With transition-state theory on r2SCAN+rVV10, we obtain for the reaction N-H* + Ru(C6H6)(chd) → N-Ru(chd)(C6H6·H)* (Ru(C6H6)(chd) = (benzene)(1,3-cyclohexadiene)ruthenium) on amorphous Si3N4 with 4.3 NH2 and 4.3 NH per nm² (1.16 nm² cell, gas at 10 Pa) (remark: this method missed its lab check on sticking probabilities; a lower path may exist; its edge-sharing tetrahedra may be unusually reactive; one patch of a glass that a learned potential made; the product can fall back, so it assumes a further step that takes 1 s; the slab has a lower form; with estimated vibrations) a log10 of the site-normalised net rate (s⁻¹) at 150 °C, parallel reactions not considered of -23.1, a log10 of the site-normalised net rate (s⁻¹) at 250 °C, parallel reactions not considered of -21.7, a log10 of the site-normalised net rate (s⁻¹) at 350 °C, parallel reactions not considered of -20.6 and a log10 of the site-normalised net rate (s⁻¹) at 450 °C, parallel reactions not considered of -19.9.
With HSE06 on r2SCAN geometries, we obtain for an O atom (bonded to 1 In, 1 Ga and 1 Zn; 3.27 Å from the defect) at an O vacancy holding two H (charge +2; as one H on metal and a hydroxyl; the missing O was bonded to 2 Ga and 1 Zn; nearest metals Ga at 1.8 Å, Zn at 1.9 Å, Ga at 2.4 Å, In at 2.8 Å and Zn at 3.6 Å) in melt-quenched amorphous InGaZnO4 (quench rate 270 K/ps) (remark: such values missed their lab check; a learned potential made the glass; includes a lasting rearrangement of the glass) a C_Q (e²qQ/h) of ¹⁷O of 4.78 MHz.
With optB88-vdW//r2SCAN+rVV10, we obtain for the reaction [C2H3O2]* + Hf(MeCp)2Me(OMe) → Me* + [C2H3O2]Hf(MeCp)2(OMe) (Hf(MeCp)2Me(OMe) = methoxo(methyl)bis(methylcyclopentadienyl)hafnium) at a full inhibitor layer of acetic acid (bound by AcOH + OH* → C2H3O2* + H2O; 3.4 per nm²) on amorphous SiO2 with 4.1 OH per nm² (1.45 nm² cell) (remark: not checked against measurements; one patch of a glass that a learned potential made; the separated products may be too high; the slab has a lower form) an overall reaction energy, separated reactants to separated products of -0.67 eV.
Calculations on a surface Ru atom (bonded to 9 Ru, and to Si of the adsorbate; level with the adsorbate-free surface's top heavy atom) beside reacted SiMe3(OEt) (split into C4H11OSi (on Ru) and CH3 (on Ru)) on clean Ru(0001) surface (surface coverage 0.99 nm⁻²) with PBEsol ΔSCF on r2SCAN+rVV10 geometries (remark: its lab check passed, but had no case like this; other products may be lower) yield a Ru 3d5/2 binding energy (referenced to the Fermi level, calibrated to one measured line) of 279.59 eV and a ruthenium 3d5/2 core-electron binding energy shift (ΔCEBE) from the same level in the substrate of -0.41 eV.
With B3LYP-D4/C-PCM, we obtain for the first transition state in the aqueous cleavage of the Si-N bond of Si(NH2)2(OH)-NHSiH3 (a cluster model of silicon nitride) by HF with HCl (3 further explicit waters, etchant at 1 mol/L, its parts already together, associative path; at this point: Si-F forms) an interatomic distance r(Si-N) for the bond to the departing group of 1.676 Å, a modulus of the imaginary frequency ω_i of 105 cm-1, an incipient Si–F bond length of 2.752 Å and an entering group–reaction centre–leaving group angle of 80 degrees.
With detailed balance with unit sticking on r2SCAN+rVV10//rev-vdW-DF2, we obtain for BHF2 adsorbed on the Ir(211) surface (remark: the same calculation in rev-vdW-DF2 missed its lab check on binding energies; some starts fell apart, so it may be short-lived) a log10 of the thermal desorption rate constant k_des in s⁻¹ at 200 °C of 11.5, a log10 of the thermal desorption rate constant k_des in s⁻¹ at 300 °C of 12.0 and a log10 of the thermal desorption rate constant k_des in s⁻¹ at 400 °C of 12.2.
With RPBE, we obtain for a vacant O site near the interface of the HfO2/SiO2 stack on the (001) face of Si (0.7 Å into the amorphous SiO2 from interface 1, the upper (001) face of Si against SiO2, total charge 0, reaction: Si-Si + HF → Si-F + H-Si) (remark: one path at one site in one model; an end point may not be fully relaxed; not checked against measurements) a transition-state energy relative to the isolated neutral site and gas-phase HF of 1.16 eV and a relative energy of the final state (zero: separated neutral site and HF gas molecule) of -1.33 eV.
Calculations on a two-atom system of uncharged Ar and Ge in free space (energies in the center-of-mass system, classical scattering by the repulsive branch of the lowest state identified) with scalar-relativistic CCSD(T) (remark: not checked against measurements) yield a transport cross-section σ_tr at E = 100 eV of 3.75 Å², a transport cross-section σ_tr at E = 300 eV of 2.13 Å² and a transport cross-section σ_tr at E = 1000 eV of 1.06 Å².
With HISS, we obtain for an interstitial H atom near the interface of a HfO2 layer on Si(001) (3.7 Å into Si from interface 1, upper Si(001)/HfO2 interface, 2 Si bonds at q = +1, 1 Si bonds at q = -1) (remark: one site in one model; a metastable level in HSE06; its depth differs with its charge; the same calculation in HSE06 missed its lab check) a thermodynamic charge-state transition energy (0/-1) from the top of the silicon valence band of 1.14 eV.
Calculations on an O vacancy holding two H in amorphous In-Ga-Zn oxide (In:Ga:Zn = 1:4:1) with DD-PBE0 (remark: a learned potential made the glass; not checked against measurements) yield a σ[ε(+2/0)], site-to-site of 0.33 eV and a SD of the (+2/0) CTL over sites, with any downhill hop taken in both charge states of 0.26 eV.
Calculations on P21/c HfO2 co-doped with 3.12% V on the cation sublattice and 1.56% N on the anion sublattice (zero external stress, random alloy modelled by one Hf31VO63N SQS) with DFT (LDA) yield an average clamped static dielectric constant of 18.1, a lowest principal static dielectric constant at constant strain of 14.9, an intermediate principal value of the clamped static dielectric tensor of 19.3 and a maximum principal static dielectric constant, strain-clamped of 20.2.
Calculations on surface decomposition of N(CH3)2* to CH3NCH2* + H* on the Si termination of CoSi2(111) with optB88-vdW//rev-vdW-DF2 (remark: not checked against measurements) yield a surface reaction energy ΔE, each adsorbate in its own cell of 0.34 eV.
Calculations on an O atom (bonded to 2 Ga and 1 Zn at 1.79 to 2.08 Å) in a-In–Ga–Zn–O with cation ratio In:Ga:Zn = 1:3:6 (undefected host, quenched structure no. 2) with DFT-r2SCAN (remark: such values missed their lab check; a learned potential made the glass) yield a C_Q (e²qQ/h) of ¹⁷O of 5.11 MHz and an asymmetry parameter η of the electric field gradient tensor of 0.57.
Calculations on the gas-phase dissociative ionization e⁻ + BH(OMe) → B(OMe) + H⁺ + 2 e⁻ with r2SCAN-D4//ωB97X-D3(BJ) (remark: not checked against measurements) yield a minimum energy thermochemically required for the reaction at 0 K of 16.23 eV.
With PBE0-D3(BJ)//ωB97X-D3(BJ), we obtain for the reaction SiH3I(g) → SiH3(g) + I(g) (remark: not checked against measurements) a bond dissociation energy at 0 K of 3.11 eV.
Calculations on substitutional lanthanum at the Hf site in the 180° polarization domain wall lying on (010) in Pca2_1 Hf0.5Zr0.5O2 (same tetragonal pattern in both domains, no polar-layer offset, cation species alternating by plane along [001], defect charge -1, site (0, 0, 0) of the nonpolar parent cell, wall area per defect 53 Å², wall moving by the shift-inside path (O stays within its cation tetrahedron)) with LDA on r2SCAN+rVV10 geometries (remark: not checked against measurements; the wall slides freely from some places; a well on the path isn't counted; uncorrected for its images' field, which can attract the wall) yield an overall migration barrier of the domain wall past the defect in the easier direction of 0.343 eV and an overall barrier to wall passage through the defect, higher-barrier direction of 0.599 eV.
With DFT-PBEsol, we obtain for rutile-phase TiO2 containing 1 Mg and 2 Ta in place of Ti atoms per 16 formula units (lowest-energy configuration found, relaxed at zero stress, space group Cm, ideal rutile axes a ≤ b, single domain, clamped, 0 K) (remark: the same calculation in r2SCAN+rVV10 missed its lab check; the rutile cell can't hold a distortion that may lower it; functionals disagree on how polar it is; seems to include a switch that may be irreversible; the cell is polar, so this may be a frozen ferroelectric's response; undoped rutile TiO2 comes out much too soft) an ε_r along c between E = −1 and +1 MV/cm of 319, a ΔP_c at 1 MV/cm (E ∥ c, stiffer sense) of 14.24 μC/cm2, a W_st at 1 MV/cm (along c, stiffer sense) of 6.31 J/cm³, a field-induced polarization at 1 MV/cm along c (softer field polarity) of 41.99 μC/cm2 and a volumetric energy density stored on charging to 1 MV/cm along c with the softer bias polarity of 11.82 J/cm³.
With ωB97X-D3(BJ), we obtain for gaseous ZnH(hmds)⁺ (doublet, cation of: (bis(trimethylsilyl)amido)hydridozinc) a stockholder (Hirshfeld) charge on Zn of 0.56 e, a net Hirshfeld charge on the single-atom hydrogen ligand of the central zinc of -0.11 e, a Hirshfeld charge on the bis(trimethylsilyl)amido ligand of 0.55 e, a Hirshfeld N_α − N_β for the Zn atom of 0.04, a Hirshfeld atomic spin population of the lone hydrogen atom on the central zinc of 0.00 and a Hirshfeld spin population on the bis(trimethylsilyl)amido ligand of 0.96.
Calculations on the gas-phase reaction [Zr(OEt)4]2 → 2 Zr(OEt)4 with a collision-limit estimate on r2SCAN-D4//PBE0-D3(BJ) (remark: not checked against measurements) yield an upper-bound log10 k(p→∞) at 200 °C, with k in s⁻¹ of 5.5, an upper-bound log10 k(p→∞) at 300 °C, with k in s⁻¹ of 8.3 and an upper-bound log10 k(p→∞) at 400 °C, with k in s⁻¹ of 10.2.
With ωB97M-V//ωB97X-D3(BJ), we obtain for gaseous GeO(OH)2 (name: dihydroxooxogermanium) (remark: not checked against measurements) a first vertical ionization energy of 10.61 eV, a first adiabatic ionization energy of 10.16 eV, a vertical electron affinity of 0.24 eV, an EA_adiab of 1.48 eV and a vertical detachment energy (VDE) of the anion of 2.81 eV.
Calculations on Mo(NH3)F5(ad) → Mo(NH2)F5(ad) + H(ad) on β-Mo2N(001) (Mo/N-terminated) with rev-vdW-DF2 (remark: this method missed its lab check) yield an activation energy (E_a) relative to the adsorbed reactant state of 1.34 eV.
Calculations on gaseous RuOF3⁺ (cation of: trifluorooxoruthenium) with ωB97M-V//ωB97X-D3(BJ) yield a spin degeneracy of the electronic ground state of 3.
Calculations on Ga on the Zr site in monoclinic ZrO2 (direction-averaged, defect charge -1, carrier-phonon scattering not included) with PBEsol (partly with r2SCAN force constants) + T-matrix and Boltzmann transport (remark: the same calculation in r2SCAN missed its lab check on dopants that give free carriers; the defect's scattering is probably a little low; the host's anharmonic force constants fit less well than usual) yield a κ_ph (T = 300 K, n_def = 1 × 10¹⁷ cm⁻³) of 10.7 W/mK, a 300 K lattice thermal conductivity at a defect density of 1E18 cm-3 of 10.7 W/mK, a phonon contribution to the thermal conductivity at 300 K with 1 × 10¹⁹ defects per cm³ of 10.5 W/mK, a lattice thermal conductivity κ_L (300 K, 1e20 defects/cm³) of 9.26 W/mK and a κ_ph (T = 300 K, n_def = 1 × 10²¹ cm⁻³) of 5.66 W/mK.
Calculations on a 2-atom Ti cluster on bare ZrN(100) (lowest form found, unreacted with the surface) with DFT-PBEsol (remark: the same calculation in r2SCAN+rVV10 missed its lab check) yield a cluster binding energy per atom vs. separated adatoms on the surface (positive = bound) of 0.63 eV, an E_detach (one atom to an isolated adatom) of 1.26 eV, an energy per metal atom referenced to the bulk phase of the metal of 1.34 eV and a cohesive energy per atom of the adsorbed cluster, including its bonding to the surface, vs. free atoms (positive = bound) of 4.48 eV.
Calculations on a-In-Zn-O (In:Zn = 1:2) containing an O_i defect (at a site where it rests at charge 0 as a peroxide ion, with O bonded to Zn at 2.00 Å, Zn at 2.07 Å, In at 2.24 Å, and O bonded to In at 2.19 Å, In at 2.51 Å) with HSE06 (relaxed in HSE06) (remark: a learned potential made the glass; not checked against measurements, and a related check on crystals missed; one site in one model) yield an E(0/−2) - E_VBM of 1.42 eV.
Calculations on an O atom (bonded to 3 Ga; 2.86 Å from the defect) at an O vacancy holding one H (charge +1; as H on metal; the missing O was bonded to 3 Ga; nearest metals Ga at 1.7 Å, Ga at 1.9 Å, Ga at 2.1 Å, Ga at 3.3 Å and Ga at 3.4 Å) in amorphous Ga2O3 with DFT-r2SCAN (remark: not checked against measurements; a learned potential made the glass; without the cell's charged background, about 0.2 eV higher per unit of positive charge; with the core hole its sign may differ) yield an initial-state ΔBE(O 1s) vs. the O mean in the defect-free film of 0.29 eV and an initial-state contribution to the O 1s binding energy shift, referenced to the same atom with no defect present of -0.58 eV.
With CCSD(T)//ωB97X-D3(BJ), we obtain for the gas-phase electron-impact dissociative ionization e + ZnCl(NH2) → ZnCl⁺ + NH2 + 2e (remark: not checked against measurements) a minimum energy thermochemically required for the reaction at 0 K of 12.50 eV.
With LC-ωPBE-D3(BJ)/SMD//B3LYP-D4, we obtain for the aqueous oxidation of the Si-Si bond of Si(OH)3-SiH3 (a cluster model of silicon) by H2O2 with F⁻ (stepwise oxidation by 1 molar preassociated etchant with 3 added explicit waters) (remark: this method missed its lab check; the change with temperature is unreliable) a log10 of the reaction rate per bond in 1/s from the Eyring equation at 80 °C with the preassociated etchant complex at 1 M of -4.0.
Calculations on the aqueous cleavage of the B-N bond of B(OH)2-NHB(NH2)2 (a cluster model of boron nitride) by HF with H3O⁺ (3 additional explicit water molecules, 1 M preassociated etchant, alternative associative pathway, not the lowest path found) with LC-ωPBE-D3(BJ)/SMD//B3LYP-D4 (remark: this method missed its lab check) yield an activation free energy at 25 °C (largest rise from the reactants or any earlier minimum) of 52.8 kJ/mol.
Calculations on dissociative ionization of gaseous NiCl2(C2H4) into NiCl(C2H4) + Cl⁺ + 2 e⁻ by electron impact with r2SCAN-D4//ωB97X-D3(BJ) (remark: not checked against measurements) yield a minimum energy thermochemically required for the reaction at 0 K of 15.74 eV.
With DFT-r2SCAN, we obtain for an O atom (bonded to 4 In; 3.52 Å from the defect) at an O vacancy (charge +2; the missing O was bonded to 4 In; nearest metals In at 2.1 Å, In at 2.2 Å, In at 2.3 Å, In at 2.7 Å and In at 3.5 Å) in a-In2O3 (remark: such values missed their lab check; a learned potential made the glass; the structure isn't a minimum in HSE06; includes a lasting rearrangement of the glass; the sign means little, as η is near 1) a C_Q (e²qQ/h) of ¹⁷O of -3.03 MHz and an asymmetry parameter η of the electric field gradient tensor of 1.
Calculations on the gas-phase dissociative electron attachment e⁻ + SeEtF → SeF⁻ + C2H5 with CCSD(T)//ωB97X-D3(BJ) (remark: not checked against measurements) yield a minimum energy thermochemically required for the reaction at 0 K of 0.46 eV.